{"compound": "CH3NC(CH3)NCH2* → CH3NC(CH3)NCH* + H* on Co(0001)", "method": "rev-vdW-DF2", "remark": "this method missed its lab check", "activation barrier relative to the adsorbed reactant [eV]": 0.30, "saddle-point energy with respect to the gaseous reactant [eV]": -2.21}
{"compound": "BHN(C(CH3)(NCH3))(CH3)* → Me-amd* + BH* on the Ru(10-15) surface", "system": "Me-amd: N,N'-dimethylacetamidinate", "method": "rev-vdW-DF2", "remark": "this method missed its lab check; a bond is so stretched that an adsorbate may be little more than its pieces; the barrier may be far too high, as the path may not begin at the reactant's lowest pose", "activation barrier relative to the adsorbed reactant [eV]": 0.63}
{"compound": "reaction Mo(cyclo[CCHCHCHCHCH])(C6H6)* → Mo(C6H6)* + cyclo[CCHCHCHCHCH]* on Mo/N-terminated β-Mo2N(001)", "method": "RPBE//rev-vdW-DF2", "remark": "a much lower path may exist", "activation barrier relative to the adsorbed reactant [eV]": 2.04}
{"compound": "the reaction SiCl2CH2CHCH2* → CH2CHCH2* + SiCl2* on Si-terminated CoSi2(111)", "method": "RPBE//rev-vdW-DF2", "activation barrier relative to the adsorbed reactant [eV]": 0.42}
{"compound": "NHNH* → NHN* + H* on Ni(111)", "method": "r2SCAN+rVV10//rev-vdW-DF2", "remark": "the same calculation in rev-vdW-DF2 missed its lab check", "activation barrier relative to the adsorbed reactant [eV]": 1.14, "saddle-point energy with respect to the gaseous reactant [eV]": -1.14}
{"compound": "the reaction SiHN(CH3)2* → SiN(CH3)2* + H* on Mo(110)", "method": "r2SCAN+rVV10//rev-vdW-DF2", "remark": "the same calculation in rev-vdW-DF2 missed its lab check", "activation barrier relative to the adsorbed reactant [eV]": 0.01}
{"compound": "loss of a C atom from CNH* to give NH* + C* on an Al-terminated θ-CuAl2(001) slab", "method": "RPBE//rev-vdW-DF2", "activation barrier relative to the adsorbed reactant [eV]": 0.97}
{"compound": "bond scission in SiHN(CH3)2* yielding SiN(CH3)2* + H* on Si-terminated HfSi(210) (axes chosen so that b < c < a)", "method": "RPBE//rev-vdW-DF2", "activation barrier relative to the adsorbed reactant [eV]": 0.66}
{"compound": "MoOCl2_ads → MoCl2_ads + O_ads on silicon-terminated Mo3Si(110)", "method": "RPBE//rev-vdW-DF2", "activation barrier relative to the adsorbed reactant [eV]": 0.38}
{"compound": "release of N,N'-dimethylacetamidinate from adsorbed Al(Me-amd)Cl2 as Me-amd*, leaving AlCl2*, on Al/Rh-terminated RhAl(110)", "system": "Me-amd: N,N'-dimethylacetamidinate", "method": "optB88-vdW//rev-vdW-DF2", "remark": "the same calculation in rev-vdW-DF2 missed its lab check; the top lies below the separated reactants or products", "activation barrier relative to the adsorbed reactant [eV]": 0.14, "saddle-point energy with respect to the gaseous reactant [eV]": -1.72}
{"compound": "breakdown of CH2C already adsorbed on Hf/N-terminated HfN(100) into CH2* and adsorbed C", "method": "optB88-vdW//rev-vdW-DF2", "remark": "the same calculation in rev-vdW-DF2 missed its lab check; the program warned about an electronic state; the barrier may be too low, as DFT didn't follow the whole path", "activation barrier relative to the adsorbed reactant [eV]": 1.58}
{"compound": "the reaction Ni(tmeda)Cl2* → Ni(CH3N(CH2)CH2CH2N(CH3)CH3)Cl2* + H* on Al/Ni-terminated NiAl(110)", "system": "tmeda: tetramethylethylenediamine", "method": "optB88-vdW//rev-vdW-DF2", "remark": "the same calculation in rev-vdW-DF2 missed its lab check; the barrier may be too low, as DFT didn't follow the whole path", "activation barrier relative to the adsorbed reactant [eV]": 1.43, "saddle-point energy with respect to the gaseous reactant [eV]": -0.33}
{"compound": "the reaction TiF3* → TiF2* + F* on Si-terminated C49-TiSi2(021) (axes a < c < b)", "method": "r2SCAN+rVV10//rev-vdW-DF2", "remark": "the same calculation in rev-vdW-DF2 missed its lab check; the surface itself rearranges", "activation barrier relative to the adsorbed reactant [eV]": 0.77}
{"compound": "the reaction MoCl5* → MoCl4* + Cl* on Si-terminated tetragonal MoSi2(112) precovered with 16.9 Si per nm²", "system": "1.24 nm² cell", "method": "rev-vdW-DF2", "remark": "this method missed its lab check on clean surfaces' barriers; the surface itself rearranges; the layer rearranges into a lower form than its reference; the layer has a lower arrangement that the search missed; counts from the reactant's rearranged layer; the top may be too high, as its layer is in a higher form than the reactant's", "activation barrier relative to the adsorbed reactant [eV]": 0.47}
{"compound": "CF3CO* dissociation into CF3* and CO* on N-precovered Rh(111) (4.0 N/nm²)", "system": "in-plane cell area 1.01 nm²", "method": "r2SCAN+rVV10//rev-vdW-DF2", "remark": "the same calculation in rev-vdW-DF2 missed its lab check on clean surfaces' barriers; the slab's lower magnetic state isn't used", "activation barrier relative to the adsorbed reactant [eV]": 1.55, "reverse barrier referenced to the products adsorbed separately [eV]": 2.43, "ΔETS relative to the clean surface (gas-phase reference for both) [eV]": 0.40}
{"compound": "the reaction AlH(Cp)* → AlH* + (Cp)* on Al/Ir-terminated IrAl(110)", "method": "r2SCAN+rVV10//rev-vdW-DF2", "remark": "the same calculation in rev-vdW-DF2 missed its lab check; only an estimate, as no saddle converged", "activation barrier relative to the adsorbed reactant [eV]": 0.89}
{"compound": "the reaction CHCHCC* → CHCC* + CH* on Cu(111)", "method": "RPBE//rev-vdW-DF2", "activation barrier relative to the adsorbed reactant [eV]": 2.02}
{"compound": "SiCl3F_ads → SiCl3_ads + F_ads on silicon-terminated NiSi2(111)", "method": "rev-vdW-DF2", "remark": "this method missed its lab check; only an estimate, as no saddle converged", "activation barrier relative to the adsorbed reactant [eV]": 0.80, "saddle-point energy with respect to the gaseous reactant [eV]": 0.40}
{"compound": "SiFI_ads → SiI_ads + F_ads on silicon-terminated TaSi2(10-12)", "method": "optB88-vdW//rev-vdW-DF2", "remark": "the same calculation in rev-vdW-DF2 missed its lab check; the surface itself rearranges", "activation barrier relative to the adsorbed reactant [eV]": 0.27}
{"compound": "the reaction cyclo[CH(CH2CH3)CH2CH2CH2CH2]* → cyclo[C(CH2CH3)CH2CH2CH2CH2]* + H* on Ir(111)", "method": "RPBE//rev-vdW-DF2", "remark": "further bonds break past the saddle; the reactant is unbound in this method, so this means little", "activation barrier relative to the adsorbed reactant [eV]": 0.73}
{"compound": "reaction Al(N(CH3)2)2(Cp)* → Al(N(CH3)2)2* + (Cp)* on Al-terminated RuAl(100)", "method": "rev-vdW-DF2", "remark": "this method missed its lab check", "activation barrier relative to the adsorbed reactant [eV]": 0.41, "saddle-point energy with respect to the gaseous reactant [eV]": -2.75}
{"compound": "CH3N(CH)CHCHNCH3(a) → CH3NCHCH(a) + CH3NCH(a), CoSi(100), Co/Si termination", "method": "r2SCAN+rVV10//rev-vdW-DF2", "remark": "the same calculation in rev-vdW-DF2 missed its lab check; the slab's lower magnetic state isn't used", "activation barrier relative to the adsorbed reactant [eV]": 1.13}
{"compound": "the reaction CH2NCH* → CH2N* + CH* on Si-terminated tetragonal WSi2(112)", "method": "RPBE//rev-vdW-DF2", "remark": "the barrier may be too low, as DFT didn't follow the whole path", "activation barrier relative to the adsorbed reactant [eV]": 1.72}
{"compound": "decomposition of chemisorbed or physisorbed Ti(NH)I to surface-bound TiNI and H on N/Ti-terminated TiN(100)", "method": "rev-vdW-DF2", "remark": "this method missed its lab check; the barrier may be too low, as DFT didn't follow the whole path; the top lies below the separated reactants or products", "activation barrier relative to the adsorbed reactant [eV]": 0.91}
{"compound": "CH2CH2I* → CH2ICH* + H* on W(110)", "method": "rev-vdW-DF2", "remark": "this method missed its lab check; the path may rise further; only an estimate, as no saddle converged", "activation barrier relative to the adsorbed reactant [eV]": 0.15}
{"compound": "conversion of star-type C4* to CCC* by loss of C* on the silicon-terminated (10-12) face of NbSi2", "system": "star-C4: three bare carbon atoms around a fourth", "method": "RPBE//rev-vdW-DF2", "remark": "the surface itself rearranges", "activation barrier relative to the adsorbed reactant [eV]": 0.92}
{"compound": "reaction Ir(Me-amd)(CO)* → Ir(Me-amd)* + CO* on Si-terminated IrSi(011) (axes b < a < c)", "system": "Me-amd: N,N'-dimethylacetamidinate", "method": "rev-vdW-DF2", "remark": "this method missed its lab check", "activation barrier relative to the adsorbed reactant [eV]": 1.25}
{"compound": "*Ta(NH3)Cl2 → *Ta(HCl)(NH2)Cl on ε-TaN(10-11) (N-terminated)", "method": "optB88-vdW//rev-vdW-DF2", "remark": "the same calculation in rev-vdW-DF2 missed its lab check; further bonds break past the saddle", "activation barrier relative to the adsorbed reactant [eV]": 1.94}
{"compound": "surface reaction SiHF3* → SiHF2* + F* on the Si-terminated PtSi(011) surface (axes b < a < c)", "method": "RPBE//rev-vdW-DF2", "remark": "the reactant is unbound in this method, so this means little", "activation barrier relative to the adsorbed reactant [eV]": 1.10}
{"compound": "amidinate ligand transfer to the Al/Co-terminated CoAl(110) surface (AlH2(Me-amd)* → AlH2* + Me-amd*)", "system": "Me-amd: N,N'-dimethylacetamidinate", "method": "r2SCAN+rVV10//rev-vdW-DF2", "remark": "the same calculation in rev-vdW-DF2 missed its lab check; the path may rise further; a much lower path may exist; only an estimate, as no saddle converged; the slab's lower magnetic state isn't used", "activation barrier relative to the adsorbed reactant [eV]": 1.36, "saddle-point energy with respect to the gaseous reactant [eV]": -2.89}
{"compound": "the reaction Al(N(CH3)2)Cl2* → AlCl2* + N(CH3)2* on Al-terminated Al3Ta(110)", "method": "r2SCAN+rVV10//rev-vdW-DF2", "remark": "the same calculation in rev-vdW-DF2 missed its lab check", "activation barrier relative to the adsorbed reactant [eV]": 1.24, "saddle-point energy with respect to the gaseous reactant [eV]": -1.67}
{"compound": "Al–ligand bond cleavage in Al(N(CH3)2)F2* yielding AlF2* + N(CH3)2* on the Al-terminated γ-TiAl (110) facet", "method": "r2SCAN+rVV10//rev-vdW-DF2", "remark": "the same calculation in rev-vdW-DF2 missed its lab check; the slab's lower magnetic state isn't used", "activation barrier relative to the adsorbed reactant [eV]": 1.09, "saddle-point energy with respect to the gaseous reactant [eV]": -1.72}